Simulation summary

DFT-HSE06 run on monoclinic ZrO2 (No. 14), complex of Nb on the Zr site and Sr on the Zr site (NbZr–SrZr), charge -2, spin 1/2, about C1 symmetry, nucleus: Zr with 7 O at 1.99 to 2.31 Å, 3.92 Å from the atom with the most spin (remark: not checked against measurements) finished: ⁹¹Zr quadrupole coupling constant CQ = -34.8 MHz, EFG asymmetry parameter η = 0.41
DD-PBE0 on HSE06 geometries run on zircon-type ZrSiO4, complex of F on the O site and a Zr vacancy defect (FO–VZr), charge 0, spin 1/2, about C1 symmetry, nucleus: Zr with 8 O at 2.13 to 2.28 Å, 4.16 Å from the atom with the most spin (remark: this charge is never the stable one) finished: ⁹¹Zr quadrupole coupling constant CQ = -15.5 MHz, ∫(ρ↑ − ρ↓) dV over the atom's Voronoi cell = 0.000 electrons
DD-PBE0 on HSE06 geometries run on ordered Hf0.5Zr0.5O2 (No. 7), complex of N on the O site and N on the O site (NO–NO), polar orthorhombic phase, Hf and Zr in alternate (001) planes, charge +1, spin 1/2, on the O site with 1 Hf and 2 Zr at a mean 2.11 Å and the O site with 1 Hf and 2 Zr at a mean 2.11 Å, about C1 symmetry, nucleus: Zr with 6 O at 2.11 to 2.34 Å and 1 N at 2.19 Å, 3.03 Å from the atom with the most spin finished: ⁹¹Zr quadrupole coupling constant CQ = 22.8 MHz, ∫(ρ↑ − ρ↓) dV over the atom's Voronoi cell = 0.039 electrons
PBEsol on HSE06 geometries run on m-HfO2, complex of La on the Hf site and Zr on the Hf site (LaHf–ZrHf), charge 0, spin 1/2, about C1 symmetry, nucleus: Zr with 7 O at 1.97 to 2.27 Å, part of the defect, 3.89 Å from the atom with the most spin finished: ⁹¹Zr quadrupole coupling constant CQ = 30.4 MHz, ∫(ρ↑ − ρ↓) dV over the atom's Voronoi cell = 0.000 electrons
DD-PBE0 on HSE06 geometries run on cubic Y2O3 (No. 206), complex of Ge on the Y site and Zr on the Y site (GeY–ZrY), charge +1, spin 1/2, on the Y site with 6 O at a mean 2.28 Å and the Y site with 6 O at a mean 2.28 Å, about C1 symmetry, nucleus: Zr with 6 O at 2.00 to 2.21 Å, part of the defect, 3.87 Å from the atom with the most spin (remark: this charge is never the stable one) finished: ⁹¹Zr quadrupole coupling constant CQ = -43.3 MHz, ∫(ρ↑ − ρ↓) dV over the atom's Voronoi cell = 0.005 electrons
PBEsol on HSE06 geometries run on α-Al2O3 (R-3c), Zn on Al's site next to Zr on Al's site, charge -1, spin 1/2, about C1 symmetry, nucleus: Zr with 6 O at 1.96 to 2.23 Å, part of the defect and with the most spin (remark: not checked against measurements) finished: ⁹¹Zr quadrupole coupling constant CQ = -39.5 MHz
r2SCAN on HSE06 geometries run on Al1 N1, complex of S on the N site and Zr on the Al site (SN–ZrAl), charge +1, spin 1/2, about Cs symmetry, nucleus: Zr with 4 N at 2.04 to 2.42 Å and 1 S at 2.44 Å, part of the defect and with the most spin (remark: not checked against measurements) finished: ⁹¹Zr quadrupole coupling constant CQ = -22.7 MHz